Relaxed structures from a DFT study of Ru(dmbd)(CO)3 adsorbed on Al-terminated RuAl(100) precovered with 1.2 dmbd per nm²

They can include metastable forms and reference structures, such as a clean host or a free molecule. Learned potentials proposed many of the starting structures, and made any amorphous part.

A slab (Al72C21H30O3Ru55), relaxed in rev-vdW-DF2 with the first 72 atoms held:
181
Lattice="12.6974 0 0 0 12.6974 0 0 0 30" pbc="T T F"
Al 0 0 6
Al 4.233 0 6
Al 8.465 0 6
Al 2.116 2.116 6
Al 6.349 2.116 6
Al 10.581 2.116 6
Al 0 4.233 6
Al 4.233 4.233 6
Al 8.465 4.233 6
Al 2.116 6.349 6
Al 6.349 6.349 6
Al 10.581 6.349 6
Al 0 8.465 6
Al 4.233 8.465 6
Al 8.465 8.465 6
Al 2.116 10.581 6
Al 6.349 10.581 6
Al 10.581 10.581 6
Ru 2.116 0 7.496
Ru 6.349 0 7.496
Ru 10.581 0 7.496
Ru 0 2.116 7.496
Ru 4.233 2.116 7.496
Ru 8.465 2.116 7.496
Ru 2.116 4.233 7.496
Ru 6.349 4.233 7.496
Ru 10.581 4.233 7.496
Ru 0 6.349 7.496
Ru 4.233 6.349 7.496
Ru 8.465 6.349 7.496
Ru 2.116 8.465 7.496
Ru 6.349 8.465 7.496
Ru 10.581 8.465 7.496
Ru 0 10.581 7.496
Ru 4.233 10.581 7.496
Ru 8.465 10.581 7.496
Al 0 0 8.993
Al 4.233 0 8.993
Al 8.465 0 8.993
Al 2.116 2.116 8.993
Al 6.349 2.116 8.993
Al 10.581 2.116 8.993
Al 0 4.233 8.993
Al 4.233 4.233 8.993
Al 8.465 4.233 8.993
Al 2.116 6.349 8.993
Al 6.349 6.349 8.993
Al 10.581 6.349 8.993
Al 0 8.465 8.993
Al 4.233 8.465 8.993
Al 8.465 8.465 8.993
Al 2.116 10.581 8.993
Al 6.349 10.581 8.993
Al 10.581 10.581 8.993
Ru 2.116 0 10.489
Ru 6.349 0 10.489
Ru 10.581 0 10.489
Ru 0 2.116 10.489
Ru 4.233 2.116 10.489
Ru 8.465 2.116 10.489
Ru 2.116 4.233 10.489
Ru 6.349 4.233 10.489
Ru 10.581 4.233 10.489
Ru 0 6.349 10.489
Ru 4.233 6.349 10.489
Ru 8.465 6.349 10.489
Ru 2.116 8.465 10.489
Ru 6.349 8.465 10.489
Ru 10.581 8.465 10.489
Ru 0 10.581 10.489
Ru 4.233 10.581 10.489
Ru 8.465 10.581 10.489
Al 6.335 2.11 11.944
Al 2.111 6.335 11.944
Al 0.001 0 11.965
Al 4.235 0.004 11.966
Al 2.106 2.106 11.968
Al 10.594 2.118 11.962
Al 0.003 4.233 11.965
Al 4.232 4.233 11.97
Al 8.478 4.249 11.967
Al 6.362 6.366 11.967
Al 10.562 6.353 11.971
Al 4.249 8.475 11.971
Al 8.465 8.465 11.995
Al 12.688 8.468 11.968
Al 2.117 10.593 11.962
Al 6.352 10.563 11.973
Al 10.578 10.576 11.968
Al 8.467 12.688 11.968
Ru 6.382 -0.001 13.518
Ru 10.557 0.02 13.514
Ru 4.223 2.145 13.525
Ru 8.469 2.123 13.457
Ru 2.143 4.222 13.523
Ru 10.56 4.217 13.516
Ru 6.37 4.251 13.459
Ru 4.249 6.364 13.468
Ru 12.694 6.381 13.512
Ru 2.122 8.469 13.457
Ru 0.022 10.554 13.52
Ru 4.216 10.562 13.517
Ru 2.118 12.676 13.547
Ru 12.678 2.117 13.552
Ru 8.428 6.315 13.581
Ru 6.316 8.431 13.582
Ru 10.617 8.465 13.557
Ru 8.466 10.617 13.557
Al 4.261 -0.001 14.745
Al 6.353 2.149 14.711
Al 12.696 4.262 14.738
Al 2.142 6.35 14.712
Al 2.106 2.106 14.794
Al 10.57 6.329 14.767
Al 8.468 8.467 14.767
Al 6.33 10.574 14.768
Al 10.601 10.601 14.761
Al 12.675 12.673 14.751
Al 10.536 2.124 14.895
Al 4.273 4.273 14.942
Al 2.125 10.534 14.899
Al 8.479 0.086 15.025
Al 8.454 4.173 14.998
Al 6.3 6.303 14.962
Al 0.086 8.471 15.026
Al 4.174 8.457 14.997
H 2.83 2.25 16.845
C 4.993 4.899 16.798
O 5.881 5.833 16.767
C 8.657 0.653 17.004
C 8.565 3.732 17.018
C 0.652 8.602 17.011
C 3.73 8.581 17.008
H 4.596 1.51 17.171
C 9.835 1.544 17.245
H 1.168 7.656 17.249
H 7.708 1.154 17.254
C 9.772 2.937 17.293
H 7.626 3.206 17.256
H 3.214 7.64 17.251
C 1.513 9.793 17.268
C 2.907 9.773 17.291
H 10.927 4.763 17.405
H 4.696 10.988 17.392
H 12.428 10.979 17.415
H 11.081 12.499 17.355
H 1.563 3.436 17.484
H 12.008 1.301 17.595
H 11.928 3.297 17.588
H 8.578 4.683 17.572
H 4.677 8.609 17.57
H 12.445 8.654 17.642
H 3.21 11.936 17.641
H 1.205 11.959 17.602
H 8.736 12.45 17.638
C 2.508 2.917 17.673
C 11.041 0.811 17.788
C 10.945 3.738 17.81
C 0.753 10.979 17.818
C 3.681 10.959 17.82
C 4.941 1.866 18.152
H 5.961 1.548 18.388
Ru 4.299 3.976 18.445
H 10.944 0.687 18.883
H 10.866 3.827 18.909
H 0.666 10.889 18.916
H 3.802 10.852 18.914
C 2.733 2.421 19.023
C 3.345 5.472 19.112
C 4.014 1.873 19.272
C 5.837 4.442 19.434
O 2.729 6.345 19.564
H 0.991 3.38 19.846
H 1.024 1.618 20.045
C 1.651 2.527 20.061
O 6.783 4.687 20.058
C 4.446 1.355 20.616
H 4.192 0.284 20.707
H 5.535 1.441 20.728
H 2.042 2.646 21.08
H 3.972 1.883 21.454

A slab (Al72C21H30O3Ru55), relaxed in rev-vdW-DF2 with the first 72 atoms held:
181
Lattice="12.6974 0 0 0 12.6974 0 0 0 30" pbc="T T F"
Al 0 0 6
Al 4.233 0 6
Al 8.465 0 6
Al 2.116 2.116 6
Al 6.349 2.116 6
Al 10.581 2.116 6
Al 0 4.233 6
Al 4.233 4.233 6
Al 8.465 4.233 6
Al 2.116 6.349 6
Al 6.349 6.349 6
Al 10.581 6.349 6
Al 0 8.465 6
Al 4.233 8.465 6
Al 8.465 8.465 6
Al 2.116 10.581 6
Al 6.349 10.581 6
Al 10.581 10.581 6
Ru 2.116 0 7.496
Ru 6.349 0 7.496
Ru 10.581 0 7.496
Ru 0 2.116 7.496
Ru 4.233 2.116 7.496
Ru 8.465 2.116 7.496
Ru 2.116 4.233 7.496
Ru 6.349 4.233 7.496
Ru 10.581 4.233 7.496
Ru 0 6.349 7.496
Ru 4.233 6.349 7.496
Ru 8.465 6.349 7.496
Ru 2.116 8.465 7.496
Ru 6.349 8.465 7.496
Ru 10.581 8.465 7.496
Ru 0 10.581 7.496
Ru 4.233 10.581 7.496
Ru 8.465 10.581 7.496
Al 0 0 8.993
Al 4.233 0 8.993
Al 8.465 0 8.993
Al 2.116 2.116 8.993
Al 6.349 2.116 8.993
Al 10.581 2.116 8.993
Al 0 4.233 8.993
Al 4.233 4.233 8.993
Al 8.465 4.233 8.993
Al 2.116 6.349 8.993
Al 6.349 6.349 8.993
Al 10.581 6.349 8.993
Al 0 8.465 8.993
Al 4.233 8.465 8.993
Al 8.465 8.465 8.993
Al 2.116 10.581 8.993
Al 6.349 10.581 8.993
Al 10.581 10.581 8.993
Ru 2.116 0 10.489
Ru 6.349 0 10.489
Ru 10.581 0 10.489
Ru 0 2.116 10.489
Ru 4.233 2.116 10.489
Ru 8.465 2.116 10.489
Ru 2.116 4.233 10.489
Ru 6.349 4.233 10.489
Ru 10.581 4.233 10.489
Ru 0 6.349 10.489
Ru 4.233 6.349 10.489
Ru 8.465 6.349 10.489
Ru 2.116 8.465 10.489
Ru 6.349 8.465 10.489
Ru 10.581 8.465 10.489
Ru 0 10.581 10.489
Ru 4.233 10.581 10.489
Ru 8.465 10.581 10.489
Al 8.46 8.463 11.95
Al 4.239 0.001 11.975
Al 8.468 0.008 11.977
Al 12.684 0.013 11.982
Al 2.105 2.12 11.953
Al 6.353 2.1 11.953
Al 10.582 2.117 11.979
Al 4.245 4.231 11.968
Al 8.492 4.23 11.978
Al 12.693 4.22 11.991
Al 10.572 6.332 11.957
Al 2.125 6.364 11.969
Al 6.334 6.357 11.966
Al 0.009 8.478 11.953
Al 4.226 8.462 11.97
Al 2.117 10.559 11.971
Al 6.344 10.579 11.963
Al 10.582 10.597 11.96
Ru 6.363 4.237 13.45
Ru 4.228 2.112 13.517
Ru 8.483 2.148 13.534
Ru 2.165 4.254 13.47
Ru 0.009 6.348 13.465
Ru 4.217 6.321 13.548
Ru 8.447 6.328 13.51
Ru 6.35 8.442 13.525
Ru 10.578 8.465 13.495
Ru 0.015 10.608 13.518
Ru 4.211 10.602 13.527
Ru 8.463 10.58 13.527
Ru 2.114 12.688 13.458
Ru 6.311 12.686 13.547
Ru 10.616 0.019 13.571
Ru 12.675 2.121 13.551
Ru 10.583 4.216 13.574
Ru 2.111 8.453 13.565
Al 2.104 2.133 14.715
Al 6.351 2.133 14.725
Al 10.586 6.335 14.746
Al 12.684 8.467 14.745
Al 8.46 0.023 14.751
Al 8.468 8.438 14.753
Al 4.233 8.46 14.752
Al 6.325 10.563 14.766
Al 10.6 10.588 14.761
Al 10.57 2.115 14.928
Al 0.06 4.252 14.916
Al 2.097 6.312 14.937
Al 6.334 6.297 14.876
Al 2.111 10.609 14.889
Al 0.074 0.008 15.015
Al 4.148 0.012 15.017
Al 4.31 4.218 14.991
Al 8.417 4.257 15.014
C 0.714 4.983 16.717
O 1.639 5.876 16.777
O 10.556 2.215 16.935
C 4.834 4.394 16.992
C 7.916 4.44 17.014
C 0.545 12.527 17.024
C 3.618 12.551 17.016
C 5.657 5.604 17.241
C 7.051 5.624 17.249
H 1.041 0.777 17.291
H 3.092 0.792 17.263
H 5.351 3.459 17.266
H 7.423 3.492 17.286
H 8.787 6.913 17.285
H 4.568 10.133 17.341
C 1.389 11.335 17.283
C 2.784 11.346 17.275
C 11.341 3.027 17.384
H 3.83 6.75 17.429
H 5.293 7.77 17.398
H 12.308 10.106 17.362
H 3.893 4.454 17.558
H 8.847 4.524 17.599
H 7.267 7.793 17.594
H 1.101 9.16 17.586
H 3.085 9.19 17.637
H 4.539 12.51 17.622
H 12.297 12.462 17.59
C 4.883 6.807 17.738
C 7.793 6.841 17.752
C 0.625 10.13 17.791
C 3.566 10.164 17.801
O 11.094 6.999 18.247
Ru 12.39 4.218 18.314
C 11.517 5.915 18.311
H 2.417 3.142 18.384
H 7.971 6.74 18.839
H 4.896 6.832 18.844
H 0.503 10.209 18.887
H 3.717 10.278 18.89
C 1.51 3.117 18.994
H 1.205 2.109 19.286
H 3.061 5.277 19.265
C 1.287 4.235 19.869
C 2.326 5.301 20.077
H 1.903 6.314 20.118
H 12.139 2.176 20.168
C 11.802 3.2 20.317
C 0.017 4.259 20.552
H 10.789 3.304 20.71
H 2.871 5.123 21.021
H 0.003 6.373 21.095
C 12.33 5.404 21.451
H 11.238 5.464 21.553
H 0.051 5.236 22.458

A slab (Al72C21H30O3Ru55), relaxed in rev-vdW-DF2 with the first 72 atoms held:
181
Lattice="12.6974 0 0 0 12.6974 0 0 0 30" pbc="T T F"
Al 0 0 6
Al 4.233 0 6
Al 8.465 0 6
Al 2.116 2.116 6
Al 6.349 2.116 6
Al 10.581 2.116 6
Al 0 4.233 6
Al 4.233 4.233 6
Al 8.465 4.233 6
Al 2.116 6.349 6
Al 6.349 6.349 6
Al 10.581 6.349 6
Al 0 8.465 6
Al 4.233 8.465 6
Al 8.465 8.465 6
Al 2.116 10.581 6
Al 6.349 10.581 6
Al 10.581 10.581 6
Ru 2.116 0 7.496
Ru 6.349 0 7.496
Ru 10.581 0 7.496
Ru 0 2.116 7.496
Ru 4.233 2.116 7.496
Ru 8.465 2.116 7.496
Ru 2.116 4.233 7.496
Ru 6.349 4.233 7.496
Ru 10.581 4.233 7.496
Ru 0 6.349 7.496
Ru 4.233 6.349 7.496
Ru 8.465 6.349 7.496
Ru 2.116 8.465 7.496
Ru 6.349 8.465 7.496
Ru 10.581 8.465 7.496
Ru 0 10.581 7.496
Ru 4.233 10.581 7.496
Ru 8.465 10.581 7.496
Al 0 0 8.993
Al 4.233 0 8.993
Al 8.465 0 8.993
Al 2.116 2.116 8.993
Al 6.349 2.116 8.993
Al 10.581 2.116 8.993
Al 0 4.233 8.993
Al 4.233 4.233 8.993
Al 8.465 4.233 8.993
Al 2.116 6.349 8.993
Al 6.349 6.349 8.993
Al 10.581 6.349 8.993
Al 0 8.465 8.993
Al 4.233 8.465 8.993
Al 8.465 8.465 8.993
Al 2.116 10.581 8.993
Al 6.349 10.581 8.993
Al 10.581 10.581 8.993
Ru 2.116 0 10.489
Ru 6.349 0 10.489
Ru 10.581 0 10.489
Ru 0 2.116 10.489
Ru 4.233 2.116 10.489
Ru 8.465 2.116 10.489
Ru 2.116 4.233 10.489
Ru 6.349 4.233 10.489
Ru 10.581 4.233 10.489
Ru 0 6.349 10.489
Ru 4.233 6.349 10.489
Ru 8.465 6.349 10.489
Ru 2.116 8.465 10.489
Ru 6.349 8.465 10.489
Ru 10.581 8.465 10.489
Ru 0 10.581 10.489
Ru 4.233 10.581 10.489
Ru 8.465 10.581 10.489
Al 0.002 0.001 11.964
Al 4.236 0.02 11.987
Al 2.116 2.113 11.969
Al 6.329 2.11 11.952
Al 10.591 2.116 11.961
Al 0.003 4.229 11.957
Al 4.234 4.224 11.989
Al 8.479 4.246 11.969
Al 2.117 6.346 11.954
Al 10.56 6.346 11.966
Al 6.357 6.357 11.966
Al 0.001 8.47 11.953
Al 4.236 8.466 11.967
Al 8.458 8.46 11.98
Al 2.108 10.584 11.962
Al 6.363 10.571 11.958
Al 10.583 10.583 11.965
Al 8.461 12.687 11.976
Ru 10.559 0.018 13.527
Ru 8.47 2.116 13.453
Ru 12.676 2.121 13.532
Ru 2.14 4.236 13.528
Ru 6.376 4.249 13.464
Ru 10.561 4.215 13.526
Ru 4.243 6.373 13.489
Ru 12.695 6.352 13.497
Ru 6.317 8.429 13.547
Ru 2.14 8.474 13.517
Ru 10.58 8.464 13.529
Ru 0.023 10.578 13.532
Ru 4.225 10.583 13.455
Ru 8.473 10.614 13.547
Ru 2.142 12.682 13.533
Ru 6.35 12.696 13.524
Ru 4.224 2.112 13.568
Ru 8.432 6.31 13.587
Al 0.004 0.003 14.747
Al 6.359 2.14 14.717
Al 6.33 10.569 14.726
Al 2.103 2.108 14.774
Al 0.001 4.244 14.75
Al 10.572 6.327 14.764
Al 2.141 6.351 14.764
Al 0.024 8.457 14.757
Al 8.44 8.468 14.763
Al 10.596 10.601 14.767
Al 10.533 2.116 14.891
Al 4.276 4.267 14.934
Al 6.311 6.308 14.945
Al 2.168 10.581 14.893
Al 8.451 0.077 15.018
Al 8.458 4.161 15.008
Al 4.22 8.521 15.002
Al 4.248 12.634 15.02
C 4.806 5.147 16.768
O 5.801 5.955 16.753
C 8.621 0.59 17.017
C 8.591 3.666 17.015
C 4.051 8.977 17.008
C 4.118 12.055 17.013
H 3.396 2.228 17.065
H 5.049 11.499 17.217
H 7.677 1.095 17.287
C 9.813 1.448 17.266
C 9.793 2.844 17.278
H 1.683 2.874 17.299
H 7.653 3.142 17.254
H 1.58 8.116 17.253
H 5.004 9.455 17.291
C 2.875 9.84 17.263
C 2.902 11.235 17.261
H 1.725 0.345 17.375
H 10.974 4.655 17.39
H 11.056 12.381 17.352
H 11.958 3.183 17.544
H 11.98 1.185 17.608
H 8.62 4.603 17.596
H 3.965 8.027 17.56
H 0.707 9.622 17.627
H 0.749 11.569 17.599
H 8.691 12.364 17.616
H 4.109 0.245 17.666
C 2.708 2.812 17.692
C 11.014 0.694 17.793
H 5.237 2.395 17.827
C 10.982 3.628 17.788
C 1.66 9.091 17.756
C 1.729 12.025 17.794
C 2.054 5.537 18.323
O 0.949 5.913 18.305
Ru 3.725 4.64 18.408
C 5.195 3.019 18.728
H 1.776 8.873 18.833
H 10.917 0.562 18.887
H 10.926 3.713 18.888
H 1.829 12.133 18.89
C 2.809 2.72 19.141
H 6.179 3.259 19.14
H 0.7 2.979 19.485
C 4.573 5.934 19.496
C 4.122 2.839 19.681
C 1.579 2.557 19.991
H 1.374 1.485 20.163
O 5.081 6.702 20.202
H 1.67 3.039 20.973
C 4.407 2.825 21.157
H 5.339 3.365 21.371
H 4.542 1.786 21.501
H 3.604 3.276 21.755

A slab (Al72C21H30O3Ru55), relaxed in rev-vdW-DF2 with the first 72 atoms held:
181
Lattice="12.6974 0 0 0 12.6974 0 0 0 30" pbc="T T F"
Al 0 0 6
Al 4.233 0 6
Al 8.465 0 6
Al 2.116 2.116 6
Al 6.349 2.116 6
Al 10.581 2.116 6
Al 0 4.233 6
Al 4.233 4.233 6
Al 8.465 4.233 6
Al 2.116 6.349 6
Al 6.349 6.349 6
Al 10.581 6.349 6
Al 0 8.465 6
Al 4.233 8.465 6
Al 8.465 8.465 6
Al 2.116 10.581 6
Al 6.349 10.581 6
Al 10.581 10.581 6
Ru 2.116 0 7.496
Ru 6.349 0 7.496
Ru 10.581 0 7.496
Ru 0 2.116 7.496
Ru 4.233 2.116 7.496
Ru 8.465 2.116 7.496
Ru 2.116 4.233 7.496
Ru 6.349 4.233 7.496
Ru 10.581 4.233 7.496
Ru 0 6.349 7.496
Ru 4.233 6.349 7.496
Ru 8.465 6.349 7.496
Ru 2.116 8.465 7.496
Ru 6.349 8.465 7.496
Ru 10.581 8.465 7.496
Ru 0 10.581 7.496
Ru 4.233 10.581 7.496
Ru 8.465 10.581 7.496
Al 0 0 8.993
Al 4.233 0 8.993
Al 8.465 0 8.993
Al 2.116 2.116 8.993
Al 6.349 2.116 8.993
Al 10.581 2.116 8.993
Al 0 4.233 8.993
Al 4.233 4.233 8.993
Al 8.465 4.233 8.993
Al 2.116 6.349 8.993
Al 6.349 6.349 8.993
Al 10.581 6.349 8.993
Al 0 8.465 8.993
Al 4.233 8.465 8.993
Al 8.465 8.465 8.993
Al 2.116 10.581 8.993
Al 6.349 10.581 8.993
Al 10.581 10.581 8.993
Ru 2.116 0 10.489
Ru 6.349 0 10.489
Ru 10.581 0 10.489
Ru 0 2.116 10.489
Ru 4.233 2.116 10.489
Ru 8.465 2.116 10.489
Ru 2.116 4.233 10.489
Ru 6.349 4.233 10.489
Ru 10.581 4.233 10.489
Ru 0 6.349 10.489
Ru 4.233 6.349 10.489
Ru 8.465 6.349 10.489
Ru 2.116 8.465 10.489
Ru 6.349 8.465 10.489
Ru 10.581 8.465 10.489
Ru 0 10.581 10.489
Ru 4.233 10.581 10.489
Ru 8.465 10.581 10.489
Al 6.329 2.108 11.947
Al 2.111 6.333 11.944
Al 0.007 -0.001 11.967
Al 4.232 0.005 11.97
Al 2.106 2.103 11.979
Al 10.594 2.118 11.96
Al 0.004 4.232 11.962
Al 4.234 4.23 11.972
Al 8.478 4.25 11.964
Al 6.364 6.366 11.966
Al 10.558 6.355 11.97
Al 4.249 8.48 11.967
Al 8.464 8.464 11.998
Al 12.687 8.468 11.965
Al 2.117 10.6 11.967
Al 6.353 10.561 11.973
Al 10.577 10.575 11.966
Al 8.467 12.689 11.965
Ru 10.557 0.019 13.502
Ru 4.202 2.137 13.541
Ru 8.469 2.123 13.459
Ru 12.687 2.118 13.546
Ru 2.142 4.21 13.526
Ru 6.38 4.249 13.455
Ru 10.558 4.219 13.505
Ru 4.251 6.376 13.461
Ru 12.693 6.381 13.505
Ru 2.121 8.468 13.456
Ru 0.02 10.551 13.518
Ru 4.217 10.564 13.514
Ru 6.388 12.693 13.514
Ru 8.422 6.314 13.592
Ru 6.316 8.43 13.587
Ru 10.615 8.464 13.556
Ru 8.466 10.619 13.558
Ru 2.118 12.693 13.57
Al 6.344 2.141 14.704
Al 12.691 4.263 14.727
Al 2.144 6.34 14.704
Al 4.267 12.694 14.749
Al 12.669 12.674 14.744
Al 10.572 6.328 14.762
Al 8.468 8.469 14.769
Al 6.33 10.575 14.77
Al 10.602 10.602 14.76
Al 2.084 2.115 14.916
Al 10.552 2.126 14.88
Al 4.283 4.269 14.893
Al 2.123 10.542 14.89
Al 8.492 0.093 15.03
Al 8.464 4.167 15.001
Al 6.287 6.297 14.973
Al 0.085 8.463 15.018
Al 4.169 8.463 14.995
C 5 4.8 16.734
O 5.837 5.775 16.798
O 1.984 2.304 16.923
C 8.738 0.654 17.006
C 8.617 3.732 17.027
C 0.641 8.557 17.013
C 3.714 8.61 17
C 9.912 1.555 17.225
H 1.177 7.614 17.219
H 3.216 7.659 17.249
H 7.794 1.135 17.3
C 9.838 2.947 17.278
H 7.689 3.2 17.288
C 1.47 9.761 17.283
C 2.863 9.788 17.279
H 11.2 12.542 17.261
H 10.969 4.789 17.379
H 4.621 11.048 17.361
C 2.773 3.047 17.481
H 12.001 3.341 17.512
H 12.348 10.883 17.457
H 12.091 1.355 17.57
H 8.638 4.692 17.567
H 12.43 8.574 17.639
H 4.659 8.667 17.567
H 1.095 11.917 17.588
H 3.113 11.957 17.621
H 8.851 12.443 17.622
C 11.138 0.834 17.736
C 11.016 3.76 17.769
C 0.683 10.926 17.831
C 3.612 10.993 17.801
O 5.546 1.024 17.947
C 5.137 2.114 18.013
Ru 4.232 3.744 18.343
H 11.04 0.656 18.824
H 10.974 3.833 18.871
H 4.106 6.62 18.864
H 0.63 10.856 18.934
H 3.75 10.896 18.894
H 6.497 6.503 19.04
C 3.967 5.688 19.412
H 7.334 5.076 19.689
C 5.165 5.066 19.913
C 6.494 5.764 19.851
H 3.034 5.631 19.977
H 7.08 3.081 20.331
C 3.692 3.205 20.496
C 5.009 3.752 20.471
H 2.828 3.826 20.728
H 3.59 2.154 20.778
H 6.673 6.297 20.8
H 5.94 1.879 20.983
C 6.186 2.949 20.956
H 6.446 3.254 21.984

A slab (Al72C21H30O3Ru55), relaxed in rev-vdW-DF2 with the first 72 atoms held:
181
Lattice="12.6974 0 0 0 12.6974 0 0 0 30" pbc="T T F"
Al 0 0 6
Al 4.233 0 6
Al 8.465 0 6
Al 2.116 2.116 6
Al 6.349 2.116 6
Al 10.581 2.116 6
Al 0 4.233 6
Al 4.233 4.233 6
Al 8.465 4.233 6
Al 2.116 6.349 6
Al 6.349 6.349 6
Al 10.581 6.349 6
Al 0 8.465 6
Al 4.233 8.465 6
Al 8.465 8.465 6
Al 2.116 10.581 6
Al 6.349 10.581 6
Al 10.581 10.581 6
Ru 2.116 0 7.496
Ru 6.349 0 7.496
Ru 10.581 0 7.496
Ru 0 2.116 7.496
Ru 4.233 2.116 7.496
Ru 8.465 2.116 7.496
Ru 2.116 4.233 7.496
Ru 6.349 4.233 7.496
Ru 10.581 4.233 7.496
Ru 0 6.349 7.496
Ru 4.233 6.349 7.496
Ru 8.465 6.349 7.496
Ru 2.116 8.465 7.496
Ru 6.349 8.465 7.496
Ru 10.581 8.465 7.496
Ru 0 10.581 7.496
Ru 4.233 10.581 7.496
Ru 8.465 10.581 7.496
Al 0 0 8.993
Al 4.233 0 8.993
Al 8.465 0 8.993
Al 2.116 2.116 8.993
Al 6.349 2.116 8.993
Al 10.581 2.116 8.993
Al 0 4.233 8.993
Al 4.233 4.233 8.993
Al 8.465 4.233 8.993
Al 2.116 6.349 8.993
Al 6.349 6.349 8.993
Al 10.581 6.349 8.993
Al 0 8.465 8.993
Al 4.233 8.465 8.993
Al 8.465 8.465 8.993
Al 2.116 10.581 8.993
Al 6.349 10.581 8.993
Al 10.581 10.581 8.993
Ru 2.116 0 10.489
Ru 6.349 0 10.489
Ru 10.581 0 10.489
Ru 0 2.116 10.489
Ru 4.233 2.116 10.489
Ru 8.465 2.116 10.489
Ru 2.116 4.233 10.489
Ru 6.349 4.233 10.489
Ru 10.581 4.233 10.489
Ru 0 6.349 10.489
Ru 4.233 6.349 10.489
Ru 8.465 6.349 10.489
Ru 2.116 8.465 10.489
Ru 6.349 8.465 10.489
Ru 10.581 8.465 10.489
Ru 0 10.581 10.489
Ru 4.233 10.581 10.489
Ru 8.465 10.581 10.489
Al 8.465 0.001 11.967
Al 12.689 0.002 11.97
Al 2.112 2.131 11.966
Al 6.348 2.116 11.96
Al 10.585 2.108 11.957
Al 0.003 4.236 11.963
Al 4.23 4.223 11.952
Al 8.465 4.241 11.953
Al 2.107 6.338 11.977
Al 6.357 6.352 11.97
Al 10.582 6.351 11.97
Al 0.001 8.463 11.962
Al 4.235 8.48 11.966
Al 8.462 8.457 11.959
Al 2.118 10.571 11.952
Al 6.347 10.584 11.962
Al 10.581 10.589 11.955
Al 4.241 12.687 11.975
Ru 2.114 0.009 13.47
Ru 0.014 2.093 13.521
Ru 4.215 2.083 13.502
Ru 8.467 2.119 13.511
Ru 2.112 4.244 13.54
Ru 10.579 4.235 13.508
Ru 6.355 4.268 13.522
Ru 4.235 6.359 13.472
Ru 2.132 8.431 13.506
Ru 6.334 8.442 13.52
Ru 10.58 8.468 13.517
Ru 4.237 10.593 13.537
Ru 8.468 10.584 13.51
Ru 12.69 10.613 13.522
Ru 6.317 0 13.57
Ru 10.616 0 13.571
Ru 0.032 6.35 13.575
Ru 8.431 6.351 13.572
Al 6.325 2.143 14.743
Al 4.234 4.223 14.708
Al 2.116 10.572 14.706
Al 8.465 0.004 14.758
Al 10.597 2.123 14.765
Al 0.003 4.208 14.765
Al 8.462 4.229 14.772
Al 10.581 6.35 14.766
Al 0.022 8.492 14.754
Al 8.447 8.473 14.767
Al 6.345 10.558 14.763
Al 10.585 10.578 14.785
Al 2.122 2.101 14.872
Al 4.227 8.452 14.872
Al 0.085 0.018 15.03
Al 4.154 0.004 15.023
Al 2.199 6.352 15.025
Al 6.264 6.37 15.033
C 0.583 0.196 17.035
C 3.66 0.192 17.026
C 2.698 6.534 17.03
C 5.772 6.572 17.038
C 1.427 1.395 17.283
C 2.821 1.393 17.278
H 4.604 2.617 17.344
H 3.238 5.611 17.294
H 5.274 5.632 17.333
C 3.521 7.744 17.286
C 4.915 7.765 17.281
H 1.733 8.959 17.326
H 1.095 11.954 17.304
H 3.135 11.96 17.299
H 12.341 2.614 17.36
H 6.684 9.004 17.355
H 4.585 0.248 17.626
H 12.351 0.259 17.626
H 1.133 3.564 17.596
H 3.113 3.554 17.619
H 1.771 6.574 17.627
H 6.705 6.659 17.622
H 5.184 9.939 17.585
H 7.159 1.027 17.726
H 7.359 3.141 17.668
H 9.081 3.583 17.727
H 3.212 9.897 17.652
C 0.657 2.593 17.796
C 3.596 2.583 17.794
C 2.728 8.923 17.8
C 5.672 8.974 17.791
H 8.751 0.241 17.854
C 8.144 3.555 18.317
C 7.836 0.506 18.418
H 7.876 4.594 18.558
H 7.358 12.261 18.722
H 0.532 2.509 18.892
H 3.736 2.482 18.885
H 2.56 8.804 18.886
H 5.796 8.895 18.887
C 8.21 1.33 19.619
C 8.361 2.753 19.569
O 5.042 4.681 20.431
O 4.583 0.174 20.673
C 5.684 3.756 20.687
C 5.399 0.976 20.83
C 8.682 3.403 20.816
H 8.644 4.495 20.82
C 8.396 0.718 20.912
H 8.132 12.358 20.992
Ru 6.812 2.251 21.076
H 9.237 1.01 21.543
H 9.446 2.985 21.473
C 6.794 2.343 22.996
O 6.849 2.393 24.145
